First-principles data

Q: What does DFT-r2SCAN give for a Si vacancy with added 4 H near the interface of Si4O5N2 on Si(001) (1.0 Å into the Si from interface 1) (remark: one site in one model; its rebonding leaves an atom further out short of a bond; not checked against measurements)?
A: The binding energy of 4 H relative to free atoms (positive = bound), in charge state +2 before and after is 10.96 eV.